crystal & symmetry & system & functional & remark & surface energy [J/m²] \\
\hline
Sn2HgS3(110) slab & I4/mmm & 11.5 Å film & r2SCAN-L & doubtful: it includes the strain energy of another functional's geometry & 0.01 \\
SrY2F8(001) slab & C2 & 5.1 Å film & DFT (LDA) & doubtful: it includes the strain energy of another functional's geometry & 0.73 \\
Ta3GeSi5(001) slab & C2 & 6.6 Å film & rev-vdW-DF2 & doubtful: it includes the strain energy of another functional's geometry & 2.61 \\
MnCoO4 & Imma & (110) surface, 8.0 Å film & DFT-r2SCAN & doubtful & 1.16 \\
MnP-type NiSi & Pnma & (001) surface, 13.8 Å film & DFT-HSE06 & doubtful: it includes the strain energy of another functional's geometry & 2.06 \\
triiron boride (Fe3B) & Pnma & (010) slab, 9.8 Å film & HSE12s & doubtful: it includes the strain energy of another functional's geometry & 1.99 \\
PtAgO2 & P2/m & (001) surface, 8.4 Å film & DFT-r2SCAN & - & 0.64 \\
Hg2SiS4(101) slab & I-42m & 15.1 Å film & DFT-r2SCAN & - & 0.15 \\
Ti2Ni(110) slab & Cmcm & 8.5 Å film & OFR2 & doubtful: it includes the strain energy of another functional's geometry & 2.25 \\
AgCuAl4(11-20) slab & P3m1 & 5.7 Å film & SevenNet-l3i5 (machine-learned potential) & doubtful: the cells may differ in a second way, such as a distortion that only some of them made, so their differences needn't come from the stated change & 0.89 \\
VMn2Ga(110) slab & Fm-3m & 4.1 Å film & DFT-r2SCAN & doubtful & 1.72 \\
Na2TiNi2S4(010) slab & C2/m & 7.0 Å film & DFT-r2SCAN & - & 0.75 \\
MgZn2O3(100) slab & Pmn2_1 & 9.7 Å film & vdW-DF3-opt1 & doubtful: it includes the strain energy of another functional's geometry & 1.29 \\
LuAu4(100) slab & I4/m & 9.9 Å film & WC & doubtful: it includes the strain energy of another functional's geometry & 1.54 \\
Ti3MoC3(001) slab & Cmcm & 8.6 Å film & DFT-r2SCAN & - & 1.81 \\
ScRuIn(10-10) slab & P-62m & 17.5 Å film & PET-MAD-S 1.6 (machine-learned potential) & - & 1.51 \\
CaAu3Zn3(0001) slab & P6_3/m & 8.4 Å film & DFT-r2SCAN & - & 0.91 \\
Ga2MnWO8(100) slab & Cmmm & 9.5 Å film & HSEsol & doubtful: it includes the strain energy of another functional's geometry & 1.90 \\
Ta2PtAl3(10-10) slab & P6_3/mmc & 8.9 Å film & EAM (force field) & - & 1.36 \\
Ba2TlPCl2(11-20) slab & P-6m2 & 8.9 Å film & WC & doubtful: it includes the strain energy of another functional's geometry & 0.36 \\
LaFe(11-20) slab & R-3m & 3.9 Å film & DFT-PBEsol & - & 1.20 \\
Heusler HfPd2Sn(110) slab & Fm-3m & 6.9 Å film & optB88-vdW & doubtful: it includes the strain energy of another functional's geometry & 1.33 \\
SrAg2GeS4 & I222 & (001) surface, 3.8 Å film & DFT-r2SCAN & - & 0.45 \\
Ta8Ir(110) slab & I4/mmm & 13.7 Å film & PET-OMAD-S (machine-learned potential) & - & 2.87 \\